Computed values

crystal  space group  method  remark  result
SnBi2Se2Te2  R3m  rVV10  without LO-TO splitting  highest zone-center phonon 155 cm⁻¹
monoclinic BiAu$_5$F$_8$  C2/m  r2SCAN+SOC  doubtful: it includes the strain energy of another functional's geometry  formation energy -1.00 eV per atom